Computed values

At the r2SCAN+rVV10 level, Y4N3 in R-3m, #166 shows a ΔE_f of -1.72 eV per atom.